crystal; symmetry; case; theory; energy of substitution [eV]
Sc2Ru4GaAl; P4/mmm; Sn substituting for Ga, 1 in 4; r2SCAN; -0.05
Pd6YLa; P4/mmm, tetragonal; substitutional tantalum impurity at the yttrium site (Ta_Y), 1 in 4; PET-OMAD-S (machine-learned potential); 0.99